Calculated properties

Y4Bi2NbSbO14 (C2/m) was studied in GGA-PBEsol (remark: doubtful: it includes the strain energy of another functional's geometry), where its formation energy equals -2.6 eV per atom.
Within GGA-PBEsol, a sheet of Al3GaTe2SeS is found to have a formation energy of -0.5 eV per atom.
Within PET-OMat-S (machine-learned potential), NbV2B3 (I4/mmm, No. 139) is found to have a formation energy of -0.4 eV per atom.
Within DFT-LDA, GePtS2Se2 (P2/m, No. 10) (remark: doubtful: it includes the strain energy of another functional's geometry) is found to have a formation energy of -0.4 eV per atom.
Within PET-OMat-S (machine-learned potential), AuCu2AsSe2S2 (Cmm2) is found to have a formation energy of -0.1 eV per atom.
Within PBE+D3(BJ), ordered In0.5Ga0.5Se (R3m, No. 160) is found to have a formation energy of -0.5 eV per atom.
Within GGA-PBEsol, TiW (Cmmm, No. 65) is found to have a formation energy of 0.0 eV per atom.
ordered W0.5Mo0.5SSe (Cm, No. 8) was studied in DFT-LDA (remark: doubtful: it includes the strain energy of another functional's geometry), where its formation energy equals -0.9 eV per atom.
Within SCAN, ordered Ge0.75Si0.25 (P3m1, No. 156) (remark: doubtful: it includes the strain energy of another functional's geometry) is found to have a formation energy of 0.0 eV per atom.
Within RPBE, SnGe2N4 (P21/m) (remark: doubtful: it includes the strain energy of another functional's geometry) is found to have a formation energy of 0.3 eV per atom.
Within r²SCAN, a nanosheet of CrCoS2Br2 (remark: doubtful: it includes the strain energy of another functional's geometry) is found to have a formation energy of -0.8 eV per atom.
Within GGA-PBE, ordered Si0.5Sn0.5 (P3m1, No. 156) is found to have a formation energy of 0.2 eV per atom.